Within B2GP-PLYP-D3(BJ)//ωB97X-D3(BJ), gas-phase IrHF$_3$ fragmenting into IrHF$_2$ and atomic fluorine (remark: not checked against measurements) is found to have a D_0 of 2.77 eV. Within r²SCAN+rVV10, the reaction C3H9Si* + H2 → C3H10Si + H* at a full inhibitor layer of chlorotrimethylsilane (bound by SiMe3Cl + H* → SiC3H9* + HCl; 2.7 per nm²) on amorphous Al$_2$O$_3$ with 7.2 OH/nm² (supercell area of 1.11 nm²) (remark: one patch of a glass that a learned potential made; the slab has a lower form) is found to have a Bader charge of the reacting O atom at the transition state of -1.56 e and a Bader charge of the reacting Si atom at the transition state of 2.98 e. gas-phase BClBr fragmenting into BCl and atomic bromine was studied in CCSD(T)//ωB97X-D3(BJ) (remark: not checked against measurements), where its D_0 equals 2.51 eV. The (111) intrinsic stacking fault in Rh (rhodium) (space group Fm-3m, no. 225) (in-plane biaxial strain of −2% (negative = compressive)) was studied in PBEsol on r²SCAN geometries (remark: not checked against measurements), where its fault energy per unit area equals 242 mJ/m². A Bi substitutional (Bi$_\text{C}$) in diamond (carbon) (+1 charge state, excluding phonon scattering by free carriers) was studied in HSE06 (partly with r²SCAN force constants) + T-matrix and Boltzmann transport (remark: the same calculation in r2SCAN missed its lab check on dopants that give free carriers; from a small supercell, whose images affect the defect strongly), where its lattice contribution to the thermal conductivity at 300 K with 1 × 10¹⁷ defects per cm³ equals 2570 W m-1 K-1, its phononic thermal conductivity at 300 K with 1 × 10¹⁸ defects per cubic centimeter equals 2330 W m-1 K-1, its κ$_L$ at 300 K with 1 × 10¹⁹ defects/cm³ equals 1500 W m-1 K-1 and its lattice thermal conductivity at 300 K for a defect concentration of 1 × 10²⁰ cm⁻³ equals 439 W m-1 K-1. Within rev-vdW-DF2//r²SCAN+rVV10, Hf(NO3)4 adsorbed on a full inhibitor layer of (dimethylamino)trimethylsilane (bound by SiMe3(NMe2) → SiC5H14N* + ½ H2; 1.9 per nm²) on bare Ru(0001) (1.57 nm² cell) (remark: not checked against measurements; it binds more strongly between the inhibitors; the adsorbed precursor is ionized, so this holds only at about one per cell) is found to have a molecular ΔE$_{ads}$ (negative for binding) of -0.41 eV. Within RPBE//rev-vdW-DF2, the reaction SiH* → H* + Si* on Si-terminated C49-TiSi2(021) (axes a < c < b) is found to have a forward activation barrier from the adsorbed reactant of 0.49 eV. Within PW6B95-D3(BJ)//ωB97X-D3(BJ), the pre-reactive complex for gas-phase ligand exchange between Ir(CH$_2$CHCH$_2$)(CO)$_3$ and AlH$_3$ to form IrH(CO)$_3$ and AlH$_2$(CH$_2$CHCH$_2$) (spin singlet) (remark: not checked against measurements) is found to have a relative enthalpy at 298 K (vs. separated reactants) of -67.0 kJ mol⁻¹. One HF molecule in non-crystalline SiO$_2$ with 1 mol of OH per 6 mol of Si (simulation cell Si$_{36}$O$_{75}$H$_6$) (saddle-point configuration at one amorphous cell's Si9O9 ring bottleneck, nearest atom 2.14 Å from the center in the gas-free matrix, minimum penetrant–matrix distance H–O 1.54 Å) was studied in r²SCAN+rVV10 (remark: the glass is a bond-switching model), where its largest harmonic wavenumber of the guest species with the host immobilized equals 3180 cm-1, its 2nd highest guest harmonic frequency in the frozen-host approximation equals 930 cm-1, its 3rd highest harmonic frequency from the guest-only partial Hessian equals 740 cm-1, its 4th highest harmonic frequency of the guest (host atoms fixed) equals 340 cm-1 and its 5th highest harmonic frequency of the guest (host atoms fixed) equals 300 cm-1. antiperovskite La$_3$PbC (structure optimized with r2SCAN) was studied in HSE06 + Boltzmann transport with a constant relaxation time (remark: the same calculation in r2SCAN missed its lab check on Hall coefficients for a constant mean free path), where its ordinary low-field Hall coefficient R$_H$ at 295 K (negative for electrons) equals -7.25 ×10⁻¹⁰ m³/C. The reaction C2H2(g) → C2H2* (addition to dangling bonds; one C atom bonds to each site) at two top atoms that surface each other across a trough (bare Si and bare Si) on otherwise H-covered Si(110) (1.25 nm² cell) was studied in transition-state theory on RPBE//r²SCAN+rVV10 (remark: r2SCAN+rVV10 missed its lab check on barriers), where its log10 of the gas-surface reaction rate in s⁻¹ per free site at a reactant gas pressure of 1 Torr and 400 °C equals 2.3, its log10 of the gas-surface reaction rate in s⁻¹ per free site at a reactant gas pressure of 1 Torr and 600 °C equals 2.8, its log10 of the gas-surface reaction rate in s⁻¹ per free site at a reactant gas pressure of 1 Torr and 800 °C equals 3.2 and its log10 of the gas-surface reaction rate in s⁻¹ per free site at a reactant gas pressure of 1 Torr and 1000 °C equals 3.5. Within transition-state theory on rev-vdW-DF2//r²SCAN+rVV10, H2 adsorbed on a full inhibitor layer of methanesulfonic acid (bound by MeSO3H + OH* → CH3SO3* + H2O; 3.4 per nm²) on amorphous SiO$_2$ with 4.1 OH/nm² (surface cell area 1.45 nm², p = 10 Pa) (remark: r2SCAN+rVV10 missed its lab check on layers' densities and losses; one patch of a glass that a learned potential made; the slab has a lower form) is found to have a log10 of the fractional coverage of physisorbed or chemisorbed intact molecules in equilibrium with the gas at 250 °C, not counting reactions of -7.4. Within ωB97M-V/SMD//B3LYP-D4 with 12 explicit outer waters and a learned potential's vibrations, the aqueous conversion of [Ag(C6H5N3)(H2O)3]⁺ (tetrahedral, singlet, ligand bound by 1 ring N, protonated at ring N) to [Ag(C6H5N3)(H2O)]⁺ (linear, singlet, ligand bound by 1 ring N, protonated at ring N) (balanced by liquid water; ligand, in any protonation state: benzotriazole) (remark: not checked against measurements; unsure by about 10 kJ/mol) is found to have a standard Gibbs energy difference (products − reactants) at 25 °C of 12.0 kJ mol⁻¹. Within r2SCAN meta-GGA, a •N≡Ga3 center near the interface of SiO2 on GaN(1-100) (0.7 Å into the GaN from interface 2, total charge 0, reaction: N• + H2 → N-H + H) (remark: one path at one site in one model; not checked against measurements) is found to have an activation energy of the forward reaction of 0.20 eV, a reverse barrier of 0.51 eV and a reaction energy, ΔE of -0.32 eV. B adlayer on the Ir(111) surface (A = 1.03 nm²) was studied in rev-vdW-DF2 (remark: the surface itself rearranges), where its electron work function at a surface coverage of 21.3 nm⁻² equals 5.32 eV and its mean Bader charge per adsorbate at 21.3 per nm² equals 0.10 e. Within r²SCAN+rVV10, PH$_3$ on chlorine-terminated monoclinic HfO$_2$(-111) with terminal and bridging Cl densities of 2.3 and 6.9 per nm² (undissociated, 0.76 molecules/nm²) is found to have a net QTAIM charge of the adsorbate of 0.02 e and a vacuum level shift ΔE$_{vac}$ due to adsorption of -0.19 eV. Within r²SCAN with a full core hole, an O atom (neighbours Zn at 1.94 Å (which has 4 O), Zn at 2.01 Å (5 O), Zn at 2.04 Å (4 O), In at 2.05 Å (4 O)) in amorphous In-Ga-Zn-O (In:Ga:Zn = 5:1:6) (undefected host, quenched structure no. 4, broadening width 1 eV, energies corrected to reproduce the experimental peak in ZnO) (remark: such values missed their lab check; a learned potential made the glass) is found to have a leading-edge position of the O K-edge XAS at σ$_{abs}$ = 0.25 Mb of 531.72 eV, an O K-edge XAS centroid (528–548 eV) of 538.69 eV, an energy of the 1st of 3 peaks in the oxygen K-edge X-ray absorption spectrum of 535.4 eV, a position of the 2nd of 3 oxygen K-edge absorption peaks of 540.4 eV and an O K-edge XANES peak position (peak 3 of 3) of 547.1 eV. Within r2SCAN meta-GGA, O at the fcc Al Σ5 (310)[001] symmetric tilt GB (Γ = 1/1.01 atoms/nm²) (remark: this method missed its lab check) is found to have a minimum segregation energy over all sites, relative to an interstitial site in bulk Al (negative if bound) of -0.20 eV. ClF$_3$ adsorbed on 4H-SiC(0001) with monolayer H termination of the top Si atoms (coverage 1.02 per nm², reacted: split into FCl (unbound) and 2 × F (on Si), 2 Cl-F bonds opened) was studied in RPBE-D3//r²SCAN+rVV10 (remark: not checked against measurements; other products may be lower), where its reactive adsorption energy relative to the gas-phase molecule (negative = exothermic) equals -6.47 eV. An H atom (of a hydroxyl; nearest O at 0.971 and 1.97 Å; its O has Ga at 1.92 Å (which has 5 O), Zn at 2.01 Å (4 O), In at 2.50 Å (5 O)) at interstitial H (charge -1; as a hydroxyl; nearest metals Zn at 2.4 Å, Ga at 2.4 Å, Ga at 2.5 Å, In at 2.7 Å and Zn at 2.7 Å) in amorphous InGaZnO4 (cooled at 270 K/ps) was studied in r2SCAN meta-GGA (remark: such values missed their lab check, which had only other elements; a learned potential made the glass; the structure isn't a minimum in HSE06; it may ionize in a larger cell; metals trap two of the electrons, and in HSE06 such forms are almost never as stable as charge +1), where its ²H quadrupole coupling constant C_Q equals 0.278 MHz and its quadrupolar asymmetry parameter η$_Q$ equals 0.05. An O atom (bonded to 1 Al at 1.87 Å and 3 Hf at 2.18 to 2.21 Å; bonded to the added Al; 4.4 Å into the monoclinic HfO2(010) from the electrode's outer plane) at Al on Hf's site (3.4 Å into the monoclinic HfO2(010) from the electrode's outer plane) in a stack of TiN(001)/m-HfO$_2$(010)/TiN(001) stack with 7.5 extra O atoms per nm² was studied in LAK ΔSCF on r²SCAN geometries (remark: atoms' shifts narrowly missed their lab check; one small model of the interface; the shift's zero is unsure by a few tenths of an eV), where its O 1s BE shift (zero at the mean line of defect-free monoclinic HfO$_2$(010), 3–5.5 Å from the metal) equals 0.43 eV. the Ta adatom on Si-terminated C40 TaSi2(10-11) (top atoms shifted to the lowest form found in the cut's own cell) was studied in RPBE (remark: the same calculation in r2SCAN missed its lab check on pure metals' adatoms; its lowest form is Ta on Si's site plus Si adatom; a lower path may exist), where its transition-state energy relative to the unreconstructed defect for migration perpendicular to [010] equals 1.34 eV. Within transition-state theory on RPBE//r²SCAN+rVV10, the reaction N (adatom) + Si (top layer) → N (top layer) + Si (adatom) (an adatom's exchange into the top layer) on clean Si(001)-2×1, strained by +1.5% in its plane (2.44 nm² cell) (remark: not checked against measurements; its electronic state is in doubt) is found to have a log10 of k in 1/s for the activated step at a temperature of 400 °C of 5.0, a log10 of k in 1/s for the activated step at a temperature of 600 °C of 6.9, a log10 of k in 1/s for the activated step at a temperature of 800 °C of 8.0 and a log10 of k in 1/s for the activated step at a temperature of 1000 °C of 8.8. Cl diffusing interstitially in Ta (tantalum) (space group Im-3m, no. 229) was studied in RPBE + harmonic transition-state theory on rescaled r²SCAN geometries and vibrations (remark: not checked against measurements; most of the impurity would be trapped at vacancies, so a measured diffusivity would be lower), where its log₁₀[D(100 °C)/(m² s⁻¹)] equals -19.7, its log₁₀[D(400 °C)/(m² s⁻¹)] equals -14.0, its log₁₀[D(800 °C)/(m² s⁻¹)] equals -11.3, its diffusion E$_a$ (local Arrhenius slope, 400 °C) equals 0.95 eV and its log10 of the diffusion pre-exponential factor D$_0$ (m²/s) at 400 °C equals -6.8. Within r²SCAN-D4//PBE0-D3(BJ), the gas-phase reaction SeMe(NMe2) → SeMe + NMe2 (remark: not checked against measurements) is found to have a BDE_298 of 179.8 kJ mol⁻¹. Si-doped tetragonal HfO$_2$ (P42/nmc) with 12.5% of the cation sites substituted (fully relaxed Hf$_{28}$Si$_4$O$_{64}$ supercell, one special quasi-random structure) was studied in DFT-LDA (remark: the same calculation in r2SCAN+rVV10 missed its lab check; the monoclinic phase is strongly distorted; the tetragonal cell is distorted, and is tetragonal only on average), where its relative energy with respect to the monoclinic phase equals 17.6 meV per formula unit. Within r²SCAN+rVV10//rev-vdW-DF2, the reaction Al(CH3)3(g) → 1/4 Al4C3(s) + 9/4 CH4(g) (remark: this method missed its lab check, putting depositions too far uphill) is found to have a reaction energy without zero-point or thermal corrections of -1.71 eV, a Gibbs free energy of reaction at 200 °C and 1 bar partial pressure of each gas of -2.04 eV, a Gibbs free energy of reaction at 300 °C and 1 bar partial pressure of each gas of -2.11 eV and a Gibbs free energy of reaction at 400 °C and 1 bar partial pressure of each gas of -2.17 eV. gaseous TiF⁻ (triplet, anion of: titanium monofluoride) was studied in ωB97M-V//ωB97X-D3(BJ) (remark: the singlet is spin-contaminated, so the true gap is probably about twice this), where its singlet energy relative to the triplet (without ZPE) equals 0.41 eV. Within LAK, ZrCuGe (space group Pnma, no. 62) (relaxed using the r2SCAN functional, b the shortest axis and c the longest) is found to have a Sharvin conductance per unit area through the (001) plane of 0.311 ×10¹⁵ S/m², a Sharvin conductance per unit area through the (100) plane of 0.455 ×10¹⁵ S/m², a Sharvin conductance per unit area through the (010) plane of 0.337 ×10¹⁵ S/m², a Sharvin conductance per unit area through the (110) plane of 0.361 ×10¹⁵ S/m², a Sharvin conductance per unit area through the (101) plane of 0.421 ×10¹⁵ S/m² and a Sharvin conductance per unit area through the (011) plane of 0.334 ×10¹⁵ S/m². Within PBEsol on r²SCAN geometries, W-site Nb at the energy barrier top for 1/2[11-1] shear on (112) in W (tungsten) (space group Im-3m, no. 229) (remark: not checked against measurements) is found to have an E$_{seg}$ at the site nearest the fault plane, negative for binding of 0.020 eV. Within r²SCAN+rVV10, β-Si$_3$N$_4$(0001) terminated by 6.0 NH$_2$ and 6.0 NH per nm², after substitution of 0.7 NH$_2$ per nm² by Cl (cell area 1.50 nm²) (remark: from a provisional projection) is found to have a baseline mean ICOHP per surviving Si–N back bond, prior to modification, surface Si that goes on to bond 1 added Cl of -8.21 eV and a mean ICOHP per intact Si–N back bond in the modified surface, surface Si carrying 1 added Cl of -8.32 eV. The reaction SiMe2(nOct)(NMe2) → SiMe2(nOct)* + NMe2* (SiMe2(nOct)(NMe2) = (dimethylamino)dimethyl(octyl)silane) on clean Mo(110) (surface cell area 1.54 nm², p = 10 Pa) was studied in transition-state theory on rev-vdW-DF2//r²SCAN+rVV10 (remark: this method missed its lab check on sticking probabilities; crowded by its periodic images; the product can fall back, so it assumes a further step that takes 1 s; with estimated vibrations), where its log10(net TOF / s⁻¹) at 150 °C, without competing reactions equals 4.2, its log10(net TOF / s⁻¹) at 250 °C, without competing reactions equals 4.0, its log10(net TOF / s⁻¹) at 350 °C, without competing reactions equals 1.6 and its log10(net TOF / s⁻¹) at 450 °C, without competing reactions equals -1.1.